First-principles data

metal-ferroelectric-metal stack of (001)-oriented P4mm BaTiO3 and Pt(001) electrodes at zero bias, 17 cation planes thick, ending in BaO, fcc Pt strained to fit the film, abrupt single-domain model, with Sr in place of all the outermost cations at its top interface, polarized away from the top interface, planes counted from the interface that the polarization points away from by r2SCAN+rVV10 (remark: not checked against measurements) => polar cation–anion offset (out of plane, cation plane no. 1) 0.38 angstrom, polar cation–anion offset (out of plane, cation plane no. 2) 0.11 angstrom, polar cation–anion offset (out of plane, cation plane no. 3) 0.17 angstrom, polar cation–anion offset (out of plane, cation plane no. 4) 0.15 angstrom, polar cation–anion offset (out of plane, cation plane no. 5) 0.14 angstrom, polar cation–anion offset (out of plane, cation plane no. 6) 0.15 angstrom
a shorted capacitor of wurtzite Al0.67Sc0.33N (0001) between Ru-ended RuAl(001) electrodes, 8 cation planes thick, ordered alloy with zigzag chains of the rarer cation, CsCl-type RuAl strained to fit the film, abrupt single-domain model, polarized from bottom to top, with one N moved from the film's outermost layer into the electrode at the bottom interface, one per 83 Å², neutral cell, planes counted from the interface that the polarization points away from by r2SCAN+rVV10 (remark: not checked against measurements; the electrode is strained by up to 5.5%) => polar cation–anion offset (out of plane, cation plane no. 1) 0.41 angstrom, polar cation–anion offset (out of plane, cation plane no. 2) 0.48 angstrom, polar cation–anion offset (out of plane, cation plane no. 3) 0.48 angstrom, polar cation–anion offset (out of plane, cation plane no. 4) 0.48 angstrom, polar cation–anion offset (out of plane, cation plane no. 5) 0.48 angstrom, polar cation–anion offset (out of plane, cation plane no. 6) 0.48 angstrom
short-circuited Ru(0001)/HfO2(111)/Ru(0001) capacitor with a polar Pca2_1 film, 6 cation planes thick, hcp Ru strained to fit the film, abrupt single-domain model, polarization counted from cubic fluorite, with 1/2 F added for each outermost cation at its top interface, polarized toward the top interface, planes counted from the interface that the polarization points away from by r2SCAN+rVV10 (remark: not checked against measurements) => polar cation–anion offset (out of plane, cation plane no. 1) 0.16 angstrom, polar cation–anion offset (out of plane, cation plane no. 2) 0.19 angstrom, polar cation–anion offset (out of plane, cation plane no. 3) 0.18 angstrom, polar cation–anion offset (out of plane, cation plane no. 4) 0.18 angstrom, polar cation–anion offset (out of plane, cation plane no. 5) 0.18 angstrom, polar cation–anion offset (out of plane, cation plane no. 6) 0.20 angstrom
shorted ferroelectric capacitor whose IrO2(101) electrodes meet the P4mm PbZr0.5Ti0.5O3(001) film with their O planes, 11 cation planes thick, ending in (Zr,Ti)O2, ordered alloy, rutile IrO2 strained to fit the film, abrupt single-domain model, planes counted from the interface that the polarization points away from by r2SCAN+rVV10 (remark: not checked against measurements; the electrode is strained by up to 5.9%; an electrode reconstructed) => polar cation–anion offset (out of plane, cation plane no. 1) 0.33 angstrom, polar cation–anion offset (out of plane, cation plane no. 2) 0.68 angstrom, polar cation–anion offset (out of plane, cation plane no. 3) 0.27 angstrom, polar cation–anion offset (out of plane, cation plane no. 4) 0.31 angstrom, polar cation–anion offset (out of plane, cation plane no. 5) 0.25 angstrom, polar cation–anion offset (out of plane, cation plane no. 6) 0.33 angstrom
short-circuited asymmetric capacitor of tetragonal BaTiO3 (001) (P4mm) on SrRuO3(001) with SrO termination, topped by Au(001), 17 cation planes thick, ending in TiO2, cubic perovskite SrRuO3 and fcc Au strained to fit the film, abrupt single-domain model, polarized away from the top interface, planes counted from the interface that the polarization points away from by r2SCAN+rVV10 (remark: not checked against measurements) => polar cation–anion offset (out of plane, cation plane no. 1) 0.13 angstrom, polar cation–anion offset (out of plane, cation plane no. 2) 0.08 angstrom, polar cation–anion offset (out of plane, cation plane no. 3) 0.15 angstrom, polar cation–anion offset (out of plane, cation plane no. 4) 0.12 angstrom, polar cation–anion offset (out of plane, cation plane no. 5) 0.14 angstrom, polar cation–anion offset (out of plane, cation plane no. 6) 0.12 angstrom
short-circuited Ru(0001)/ZrO2(111)/Ru(0001) capacitor with a polar Pca2_1 film, 6 cation planes thick, hcp Ru strained to fit the film, abrupt single-domain model, polarization counted from cubic fluorite, polarized from bottom to top, with one O vacancy just under cation plane 6 from the bottom (by its place in the cubic fluorite), on a site that is threefold in the bulk, one per 46 Å², neutral cell, planes counted from the interface that the polarization points away from by r2SCAN+rVV10 (remark: not checked against measurements) => polar cation–anion offset (out of plane, cation plane no. 1) 0.14 angstrom, polar cation–anion offset (out of plane, cation plane no. 2) 0.16 angstrom, polar cation–anion offset (out of plane, cation plane no. 3) 0.15 angstrom, polar cation–anion offset (out of plane, cation plane no. 4) 0.15 angstrom, polar cation–anion offset (out of plane, cation plane no. 5) 0.15 angstrom, polar cation–anion offset (out of plane, cation plane no. 6) 0.42 angstrom
a shorted capacitor of wurtzite Al0.67Sc0.33N (0001) between Rh(111) electrodes, 8 cation planes thick, ordered alloy with zigzag chains of the rarer cation, fcc Rh strained to fit the film, abrupt single-domain model, polarized from bottom to top, with one N moved from the film's outermost layer into the electrode at the bottom interface, one per 83 Å², neutral cell, planes counted from the interface that the polarization points away from by r2SCAN+rVV10 (remark: not checked against measurements) => polar cation–anion offset (out of plane, cation plane no. 1) 0.43 angstrom, polar cation–anion offset (out of plane, cation plane no. 2) 0.50 angstrom, polar cation–anion offset (out of plane, cation plane no. 3) 0.51 angstrom, polar cation–anion offset (out of plane, cation plane no. 4) 0.51 angstrom, polar cation–anion offset (out of plane, cation plane no. 5) 0.51 angstrom, polar cation–anion offset (out of plane, cation plane no. 6) 0.51 angstrom